Calculated properties

At the rev-vdW-DF2//r2SCAN+rVV10 level, the ligand transfer F* + SiCl2(CH3)2 → Cl* + SiFCl(CH3)2, which hands Cl to the added Zn atom (originally bonded to 5 F) on ZnF2 (110) with one ZnF2 unit added (1.65 nm² cell) (remark: not checked against measurements; the product has a lower form) shows a reaction energy from the separated reactants to the separated products of -0.64 eV and a desorption energy of the volatile product of 1.01 eV. According to RPBE//rev-vdW-DF2, IrO(CH2CHCHCH2)* → IrO* + CH2CHCHCH2* on Ir(100) (remark: this method puts whole depositions too far uphill) has a ΔE_rxn (species adsorbed separately) of -1.34 eV.